Task: estimate the SevenNet-0 (machine-learned potential) result for barium aluminum niobate (Ba₂AlNbO₆) (space group Fm-3m).
Answer: longitudinal speed of sound in a polycrystal 6.490 km/s, transverse speed of sound in a polycrystal 3.605 km/s and elastic Debye temperature 506.1 K

Q: What does HSE12s give for ScCdAlO4 (space group R3m) (on the lattice of ScZnAlO4)?
A: The theoretical smallest direct gap is 4.504 eV.

Q: What does r²SCAN give for KScO₂ (space group P6₃/mmc)?
A: The static dielectric constant is 15.1.

Task: estimate the PET-OMAD-S (machine-learned potential) result for calcium metatantalate (CaTa₂O₆) (space group C2/m).
Answer: shear modulus (Hill average) 51.67 GPa, Young's modulus (Hill average) 132.5 GPa, Poisson's ratio (Hill average) 0.282, longitudinal speed of sound in a polycrystal 5.032 km/s, transverse speed of sound in a polycrystal 2.772 km/s and elastic Debye temperature 384.7 K

Q: What does PBEsol+SOC give for La₃CoSn (space group Pm-3m)?
A: The density of states within about 0.2 eV of the Fermi level is 0.770 states/eV per atom.

Task: estimate the HISS result for Al₃GaN₂As₂ (space group Amm2).
Answer: volume 15.6 Å³/atom

Q: What does r2SCAN+D3(BJ) give for InAl₂Ga₃N₆ (space group P1)?
A: The mean electron effective mass is 0.23 m_e.

Q: What does r²SCAN give for ordered Cd₀.₂₅Zn₀.₇₅S (space group R3m) (under an applied pressure of 6 GPa)?
A: The lowest optical phonon at the zone centre (negative if imaginary) is 32.77 cm⁻¹, the mean electronic relative permittivity is 5.484, the long-wavelength refractive index (mean over directions) is 2.342 and the birefringence (extraordinary less ordinary index) is 0.051.